DFT results

- Mg-Ti codoped zincblende AlN with 16.7% and 16.7% of the cations replaced, respectively, stress-free, one quasi-random Al32Mg8Ti8N48 cell: r2SCAN+rVV10 mean Bader charge of Al 2.49 e, mean Bader charge of Ti 2.02 e, mean Bader charge of Mg 1.69 e, mean Bader charge of N -2.28 e
- P21/c monoclinic phase of ZrO2 with Al dopants at 6.25% of cation sites and charge-neutralizing O vacancies at 1.56% of sites, stress-free, one quasi-random Zr30Al2O63 cell: r2SCAN+rVV10 mean Bader charge of Al 2.59 e, mean Bader charge of Zr 2.68 e, mean Bader charge of O -1.36 e
- Al,Y-codoped polar orthorhombic (Pca2_1) ZrO2 with Al on 6.25% and Y on 6.25% of the cation sites and compensating vacancies on 3.12% of the O sites, stress-free, one quasi-random Zr28Al2Y2O62 cell: r2SCAN+rVV10 (remark: a more distorted form of the stress-free polar phase is lower) mean Bader charge of Al 2.59 e, mean Bader charge of Zr 2.68 e, mean Bader charge of Y 2.23 e, mean Bader charge of O -1.37 e
- B-substituted AlN in the rocksalt structure (B cation-site fraction 2.08%), stress-free, one quasi-random Al47BN48 cell: r2SCAN+rVV10 mean Bader charge of Al 2.54 e, mean Bader charge of B 2.25 e, mean Bader charge of N -2.54 e
- Pca2₁ Hf0.75Zr0.25O2 with 12.5% Al on cation sites, compensated by vacancies on 3.12% of O sites, stress-free, one quasi-random Hf21Zr7Al4O62 cell: r2SCAN+rVV10 mean Bader charge of Al 2.59 e, mean Bader charge of Hf 2.72 e, mean Bader charge of Zr 2.69 e, mean Bader charge of O -1.39 e
- AlN, layered hexagonal, buckling suppressed by constraint, Yb dopant on 33.3% of cation sites, stress-free, one quasi-random Al32Yb16N48 cell: r2SCAN+rVV10 mean Bader charge of Al 2.50 e, mean Bader charge of Yb 1.91 e, mean Bader charge of N -2.30 e
- zinc blende Al0.75Sc0.25N with Lu on 4.17% of the cation sites, stress-free, one quasi-random Al34Sc12Lu2N48 cell: r2SCAN+rVV10 mean Bader charge of Al 2.48 e, mean Bader charge of Sc 1.86 e, mean Bader charge of Lu 1.90 e, mean Bader charge of N -2.30 e
- random zinc-blende Ga0.75Al0.25As alloy: r²SCAN mean Bader charge of Al 2.10 e, mean Bader charge of Ga 0.77 e, mean Bader charge of As -1.11 e
- charge-compensated Al-doped tetragonal ZrO2 (P42/nmc) with Al on 6.25% of cation sites and vacancies on 1.56% of O sites, clamped to the polar phase's (111) plane at +3% biaxial strain, in its own lowest orientation, one quasi-random Zr30Al2O63 cell: r2SCAN+rVV10 (remark: the tetragonal cell is distorted, and is tetragonal only on average) mean Bader charge of Al 2.58 e, mean Bader charge of Zr 2.69 e, mean Bader charge of O -1.36 e
- wurtzite AlN with Zn on 8.33% of the cation sites and Si on 8.33% of the cation sites, (0001) film at -3% biaxial strain, one quasi-random Al40Zn4Si4N48 cell: r2SCAN+rVV10 mean Bader charge of Al 2.50 e, mean Bader charge of Zn 1.10 e, mean Bader charge of Si 3.16 e, mean Bader charge of N -2.44 e
- wurtzite AlN with La on 8.33% of the cation sites, (0001) film at +2% biaxial strain, one quasi-random Al44La4N48 cell: r2SCAN+rVV10 mean Bader charge of Al 2.49 e, mean Bader charge of La 1.83 e, mean Bader charge of N -2.43 e
- cubic rocksalt (B1) Al0.67Sc0.33N with magnesium and titanium substituting 8.33% and 8.33% of the cations, respectively, stress-free, one quasi-random Al24Sc16Ti4Mg4N48 cell: r2SCAN+rVV10 mean Bader charge of Al 2.52 e, mean Bader charge of Sc 1.89 e, mean Bader charge of Mg 1.71 e, mean Bader charge of Ti 2.08 e, mean Bader charge of N -2.20 e
- cubic rocksalt (B1) AlN with magnesium and silicon substituting 12.5% and 12.5% of the cations, respectively, stress-free, one quasi-random Al36Mg6Si6N48 cell: r2SCAN+rVV10 mean Bader charge of Al 2.54 e, mean Bader charge of Si 3.14 e, mean Bader charge of Mg 1.71 e, mean Bader charge of N -2.51 e
- wurtzite AlN with substitutional Zn on 12.5% of cations, charge-compensated by N vacancies on 4.17% of the N sublattice, stress-free, one quasi-random Al42Zn6N46 cell: r2SCAN+rVV10 mean Bader charge of Al 2.50 e, mean Bader charge of Zn 1.01 e, mean Bader charge of N -2.41 e
- cation-deficient wurtzite AlN with 6.25% of cation sites vacant to compensate Si on 18.8% of cation sites, stress-free, one quasi-random Al36Si9N48 cell: r2SCAN+rVV10 mean Bader charge of Al 2.50 e, mean Bader charge of Si 3.16 e, mean Bader charge of N -2.47 e
- AlN, layered hexagonal, buckling suppressed by constraint, In dopant on 33.3% of cation sites, stress-free, one quasi-random Al32In16N48 cell: r2SCAN+rVV10 mean Bader charge of Al 2.51 e, mean Bader charge of In 1.63 e, mean Bader charge of N -2.22 e
- cubic rocksalt (B1) AlN with beryllium and silicon substituting 12.5% and 12.5% of the cations, respectively, stress-free, one quasi-random Al36Be6Si6N48 cell: r2SCAN+rVV10 mean Bader charge of Al 2.55 e, mean Bader charge of Si 3.17 e, mean Bader charge of Be 1.75 e, mean Bader charge of N -2.52 e
- antipolar Pbca phase of Hf0.5Zr0.5O2 with Al substituted on 18.8% of the cation sites and 4.69% of the O sites vacant for charge compensation, stress-free, one quasi-random Hf13Zr13Al6O61 cell: r2SCAN+rVV10 mean Bader charge of Al 2.59 e, mean Bader charge of Hf 2.71 e, mean Bader charge of Zr 2.67 e, mean Bader charge of O -1.40 e
- wurtzite Al0.67Sc0.33N doped with 8.33% Y on the cation sites, (0001) film at +3% biaxial strain, one quasi-random Al28Sc16Y4N48 cell: r2SCAN+rVV10 mean Bader charge of Al 2.49 e, mean Bader charge of Sc 1.89 e, mean Bader charge of Y 1.97 e, mean Bader charge of N -2.24 e
- layered hexagonal (held flat) Al0.75Sc0.25N with Ca on 12.5% of the cation sites and compensating vacancies on 4.17% of the N sites, stress-free, one quasi-random Al30Sc12Ca6N46 cell: r2SCAN+rVV10 (remark: an electronic state is unsure) mean Bader charge of Al 2.49 e, mean Bader charge of Ca 1.40 e, mean Bader charge of Sc 1.87 e, mean Bader charge of N -2.29 e
- cubic rocksalt (B1) AlN with calcium and hafnium substituting 8.33% and 8.33% of the cations, respectively, stress-free, one quasi-random Al40Ca4Hf4N48 cell: r2SCAN+rVV10 mean Bader charge of Al 2.53 e, mean Bader charge of Hf 2.40 e, mean Bader charge of Ca 1.38 e, mean Bader charge of N -2.42 e
- wurtzite AlN doped with 8.33% Yb on the cation sites, stress-free, one quasi-random Al44Yb4N48 cell: r2SCAN+rVV10 mean Bader charge of Al 2.50 e, mean Bader charge of Yb 1.92 e, mean Bader charge of N -2.45 e
- Ca-Ta codoped zincblende AlN with 4.17% and 2.08% of the cations replaced, respectively, stress-free, one quasi-random Al45Ca2TaN48 cell: r2SCAN+rVV10 mean Bader charge of Al 2.49 e, mean Bader charge of Ta 2.50 e, mean Bader charge of Ca 1.40 e, mean Bader charge of N -2.44 e
- Ga-substituted Al0.75Sc0.25N in the rocksalt structure (Ga cation-site fraction 8.33%), stress-free, one quasi-random Al32Sc12Ga4N48 cell: r2SCAN+rVV10 mean Bader charge of Al 2.53 e, mean Bader charge of Sc 1.90 e, mean Bader charge of Ga 1.73 e, mean Bader charge of N -2.30 e